Within DFT-LDA, the 9R-zinc monosulfide(112̄0) surface (R3m) (d_slab = 7.5 Å) is found to have an electron affinity χ of 3.69 eV. In experiments on ZnS (phase not stated), the electron affinity is 3.9 eV (300 K). A film, in (0001) orientation, of magnesium metastannate (roughly 10 Å in thickness, outermost Mg sites occupied by Zn) was studied in HSEsol, where its electron affinity χ equals 4.09 eV. Within DFT-LDA, the wurtzite-derived magnesium germanium nitride(100) surface (d_slab = 5.6 Å) is found to have an electron affinity χ of 3.63 eV. the Al₄P₂AsSb(112̄0) surface (R3m) (d_slab = 6.1 Å) was studied in DFT-LDA, where its electron affinity χ equals 5.22 eV.